First-principles data

formula	space group	system	theory	remark	result
SrLaYAg	No. 99	lattice fixed to that of CaLaYAg	WC	doubtful	mean Fermi speed 3.079 10⁵ m/s
SeTe2	P1	+1% biaxial strain in the (001) plane	DFT (LDA)	-	volume 29 Å3/atom
V2CO	No. 123	-	r2SCAN+rVV10	not the ground state; doubtful	density of states within about 0.2 eV of the Fermi energy 0.609 states/eV per atom; mean Fermi speed 2.859 10⁵ m/s; spin polarization ratio near the Fermi energy 35.43 %; largest on-site spin moment 2.044 μB
CrIrTe	No. 63	+1.2% shear, axes [010] and [001]	HSE06+D3(BJ)	-	calculated E_gap 0.0 eV